DFT results

crystal, symmetry, case, theory, remark, result
GaIn2As3, #36, "(100) surface, d_slab = 12.3 Å", DFT-PBEsol, -, valence band maximum below the vacuum level 4.94 eV
CoFe6MnB4, #35, "neutral Fe vacancy (V_Fe) (next to 4 B, 10 Fe and 1 Mn), 36-atom supercell", DFT (r2SCAN), -, "avg. 1NN radial relaxation around the defect (+ outward, − inward) -0.035 Å; largest displacement magnitude among host-lattice atoms 0.137 Å"
CrTa2, #139, -, r²SCAN+rVV10, -, density of electronic states g(E) within roughly 0.2 eV on either side of the Fermi level 1.107 states/eV per atom; mean carrier speed at the Fermi energy 3.848 10⁵ m/s
AlSr, #166, "(11-20) surface, d_slab = 6.7 Å", DFT (LDA), -, vacuum work function 3.27 eV
SnRbCl2I, #2, "(110) surface, d_slab = 18.4 Å", DFT (r2SCAN), -, valence band maximum below the vacuum level 6.30 eV
Ti2Al2Hf2C5, R-3m, "B substituting for C (5-fold site), 1 in 15", DFT-PBEsol, -, substitution energy 1.71 eV
Ni4Pt2Co3, -, "(100)-oriented film, film thickness ~11 Å, plane indexed on the ordered lattice, Fe replacing the outermost Ni atoms", hybrid DFT (HSE06), -, density of electronic states g(E) within roughly 0.2 eV on either side of the Fermi level 0.232 states/eV per atom; spin polarization ratio near the Fermi energy -13.67 %; maximum local spin moment 3.533 μB
AuNiTaTi, #99, "(110) surface, d_slab = 4.5 Å", TASK, -, density of electronic states g(E) within roughly 0.2 eV on either side of the Fermi level 0.799 states/eV per atom
MoNb2HfB4, #12, -, DFT-PBEsol, -, density of electronic states g(E) within roughly 0.4 eV on either side of the Fermi level 0.259 states/eV per atom
MoW2, #139, "(101) surface, d_slab = 11.9 Å", r²SCAN+SOC, -, vacuum work function 4.11 eV
Al3NiHf2, #166, "substitutional Mn impurity at the Hf site (Mn_Hf), 1/8 substitution", DFT (r2SCAN), "doubtful: the run may have ended in a false, metastable or unconverged electronic or spin state", density of electronic states g(E) within roughly 0.4 eV on either side of the Fermi level 0.648 states/eV per atom; net spin magnetisation per cell 0.089 μB; maximum local spin moment 0.017 μB
ordered Cd0.4Zn0.6S0.8Se0.2, #44, "(100) surface, d_slab = 5.9 Å", r²SCAN+rVV10, doubtful: it includes the strain energy of another functional's geometry, γ_surf 0.62 J m⁻²
GaFeMo, #189, "neutral Mo vacancy (V_Mo), 27-atom supercell", DFT-PBEsol, -, "avg. 1NN radial relaxation around the defect (+ outward, − inward) -0.019 Å; largest displacement magnitude among host-lattice atoms 0.218 Å"
Nb2MoRu, P4/mmm, "neutral Nb-on-Ru antisite, 32-atom cell, from the pure elements", PET-OMAD-S (machine-learned potential), -, defect formation enthalpy ΔHf 0.52 eV
NbVC, P3m1, "P substituting for C (next to 6 V), 1 in 12", DFT (r2SCAN), -, density of electronic states g(E) within roughly 0.4 eV on either side of the Fermi level 0.557 states/eV per atom
AlFe3Sc2, #194, "(10-10) surface, d_slab = 4.3 Å", PBEsol+DMFT, -, largest screened d-shell local moment in the paramagnetic phase 2.282 μB; largest instantaneous d-electron local moment 2.538 μB
Al4Ti2Hf, #139, "(101) surface, d_slab = 4.1 Å", PBEsol+DMFT, -, calculated Eg 0.00 eV
AuCs4HCl2, #10, "substitutional I impurity at the Cl site (I_Cl) (site 1 of 2), 1/8 substitution", SevenNet-l3i5+D3(BJ) (machine-learned potential), -, substitution energy 0.55 eV
ordered Ir2RhCoAl3.5Ga0.5, #12, dopants close together, hybrid DFT (HSE06), doubtful: it includes the strain energy of another functional's geometry, energy of the pair relative to the two isolated defects -0.002 eV
PbAl2TiO6, C2/c, "(001) surface, 11.1 Å film", vdW-DF-C09, -, calculated Eg 2.59 eV
V5TiSb2, #115, "substitutional Si impurity at the Sb site (Si_Sb), 1/8 substitution", hybrid DFT (HSE06), doubtful: it includes the strain energy of another functional's geometry, substitution energy -0.41 eV
Zn9ScMg2, #12, "neutral B interstitial (B_i), 36-atom supercell", hybrid DFT (HSE06), -, density of electronic states g(E) within roughly 0.4 eV on either side of the Fermi level 0.270 states/eV per atom
Hg2CdSTe2, #36, "(100) surface, d_slab = 13.3 Å", hybrid DFT (HSE06), -, γ_surf 0.10 J m⁻²
MoPt8, I4/mmm, "(110) surface, 11.8 Å film", DFT (LDA), -, vacuum work function 5.70 eV
cubic Cu3N, -, "substitutional Cd impurity at the Cu site (Cd_Cu), 1/24 substitution", hybrid DFT (HSE06), doubtful: it includes the strain energy of another functional's geometry, substitution energy 1.29 eV
ordered ScInTe1.75Se0.25, #160, -, MACE-MPA-0 (machine-learned potential), -, mean atomic volume 30.6 A^3/atom
Y8Sb3Te4S, #166, "substitutional Sn impurity at the Sb site (Sn_Sb), 1/6 substitution", r²SCAN+rVV10, -, density of electronic states g(E) within roughly 0.4 eV on either side of the Fermi level 0.396 states/eV per atom
Ga9Cu2Ca3, #71, "substitutional Si impurity at the Ga site (Si_Ga) (6-fold site), 5.56% Si doping", HISS, -, density of electronic states g(E) within roughly 0.4 eV on either side of the Fermi level 0.189 states/eV per atom
GaPtMg2O6, #146, "neutral Pt vacancy (V_Pt), 40-atom host supercell, chemical potentials taken from the elemental phases", DFT (r2SCAN), -, defect formation enthalpy ΔHf 7.49 eV
PdMoHf4, #123, "(101) surface, d_slab = 9.4 Å", r²SCAN+SOC, -, vacuum work function 3.40 eV
Cu3Ir, #166, "(11-20) surface, d_slab = 6.5 Å", DFT-PBEsol, -, γ_surf 2.30 J m⁻²
Ni4Fe3Mn3, #123, "(110) surface, d_slab = 3.5 Å", HISS, -, calculated Eg 0.00 eV